Q: What does DFT-HSE06 give for Be on Ga's site next to a vacancy of As in zinc-blende GaAs (F-43m) (net spin 1 μB at charge +1 and 0 μB at charge 0, in a metastable form at charge +1 and 0) (remark: one charge is never the lowest (negative U); other motions may carry the capture; one vibration describes it poorly; from an extrapolated curve; such barriers missed their lab check, and real ones can be far lower)?
A: The Marcus-theory energy barrier to electron capture, initial charge +1 is 0.10 eV.

Q: What does ωB97M-V/SMD//B3LYP-D4 give for the aqueous cleavage of the Si-O bond of Si(CH2Cl)(CH3)2-OSiH3 (a cluster model of a silylated oxide or low-k film) by acid hydrolysis with H3O⁺ (3 further explicit waters, etchant at 1 mol/L, direct path with no adduct) (remark: this method missed its lab check; probably too high, as the hydronium must stay beside the bond)?
A: The gas-phase electronic energy term in the Gibbs free energy barrier ΔG‡ at 25 °C is 41.9 kJ/mol, the continuum solvation contribution to the Gibbs energy of activation at 25 °C is 8.9 kJ/mol, the zero-point energy contribution to the Gibbs free energy of activation at 25 °C is -1.5 kJ/mol, the thermal enthalpy part of the Gibbs energy barrier at 25 °C is 4.3 kJ/mol and the −TΔ‡S (25 °C) is 43.3 kJ/mol.